{"compound": "Cu37Ga9Si6(10-11) surface", "space_group": "P3, no. 143", "method": "r²SCAN", "specific surface energy [J/m²]": 1.34}
{"compound": "LiTaI6(2-1-13) surface", "space_group": "R-3, no. 148", "method": "r²SCAN+rVV10", "specific surface energy [J/m²]": 0.21}